[RPBE//rev-vdW-DF2] CuI* → Cu* + I* on θ-CuAl2(001) (Al-terminated) with 21.9 Cu/nm² preadsorbed, lateral cell area: 1.46 nm² (remark: the surface itself rearranges; the layer rearranges into a lower form than its reference; the layer has a lower arrangement that the search missed; the barrier may be far too high, as the path may not begin at the reactant's lowest pose; counts from the reactant's rearranged layer; the top may be too high, as its layer is in a higher form than the reactant's; the layer is metastable; the products may have a lower form, or attract; the top lies below the separated reactants or products): reverse activation barrier from the separately adsorbed products = -0.16 eV
[RPBE//rev-vdW-DF2] reaction SiH2I2* → SiHI2* + H* on Ni-terminated δ-Ni2Si(100) (axes b < a < c) precovered with 2.9 PF3 per nm², lateral cell area: 1.05 nm² (remark: the layer rearranges into a higher form than its reference, and a lower one may exist; the top lies below the separated reactants or products): reverse activation barrier from the separately adsorbed products = 0.10 eV, energy of the activated complex relative to the reactant in the gas phase = -0.70 eV, transition-state destabilization relative to the clean surface, both energies referenced to the gas (positive = less stable) = 0.72 eV